{"formula": "the gas-phase insertion ZrF4 + SiF2 → Zr(SiF3)F3", "xc": "ωB97M-V on a saddle from the learned potential OrbMol-v2", "remark": "not checked against measurements; DFT didn't confirm this saddle", "electronic energy of the transition structure in step 2 of the 2-step singlet mechanism referenced to the isolated reactants [kJ mol⁻¹]": -68.1}